Simulation summary

DD-PBE0 gives interstitial H in a non-crystalline Al-Sn-Zn mixed oxide (Al:Sn:Zn = 1:2:4 by moles of metal) (remark: a learned potential made the glass; leaves out levels buried in the valence band) a standard deviation across sites of the occupied Kohn–Sham hydrogen level, in the -1 charge state of 0.32 eV.